Simulation summary

r2SCAN meta-GGA gives Sr substituting for Ca (Sr<sub>Ca</sub>) in orthorhombic IrLaCa in Pnma (1 in 8) a ΔE<sub>sub</sub> of 0.18 eV.
PBE0 gives GdDyV2O8 in I-4m2 a largest local spin magnetic moment μ<sub>spin</sub> of 6.878 μB.
SevenNet-0 (machine-learned potential) predicts that Hg substituting for In (Hg<sub>In</sub>) (site 1 of 5) in orthorhombic ordered BaIn<sub>3.5</sub>Al<sub>0.5</sub> in C222 (1 in 21) has a ΔE<sub>sub</sub> of 0.04 eV.
MACE-MPA-0 (machine-learned potential) predicts that Zn2Ga3In3 in C2/m has a mean atomic volume of 21.2 Å³ per atom.
DFT (PBEsol) gives a neutral Al vacancy (V<sub>Al</sub>) (site 1 of 7) in monoclinic Al<sub>7</sub>P<sub>5</sub>As<sub>2</sub> in Cm (42-atom cell, from the pure elements) (remark: doubtful) a formation energy E<sub>f</sub> of 5.08 eV.
r2SCAN meta-GGA gives HgHfTiAg in Cmm2 a θ<sub>D</sub> from elastic constants of 240.8 K.
MS0 predicts that a neutral Se vacancy (V<sub>Se</sub>) in orthorhombic CrAsSe in Pca2<sub>1</sub> (24-atom cell) has a total spin magnetic moment of the cell of 24 μB and a largest local spin magnetic moment μ<sub>spin</sub> of 3.149 μB.
DFT (PBEsol) predicts that Ge substituting for Al (Ge<sub>Al</sub>) (site 2 of 3) in monoclinic Al<sub>3</sub>In<sub>3</sub>N<sub>5</sub>P in Cm (1 in 9) has a lattice parameter a of 12.77 Å, a cell length b of 3.368 Å, a c of 8.452 Å, an average of the 4 shortest interatomic distances from the doping site of 2.311 Å and a per-atom volume change ΔV/V<sub>0</sub> of 2.079 %.